Computed values

DFT (PBE) run on (010)-oriented TiHf3O8 surface [Immm, orthorhombic], d_slab = 10.1 Å finished: IP = 7.2 eV
DFT (PBEsol) run on Ga5InAs2Sb4 [P1, triclinic], neutral Sb interstitial, pure-element reservoirs, 24-atom supercell (remark: doubtful: it includes the strain energy of another functional's geometry) finished: formation energy E_f = 2.0 eV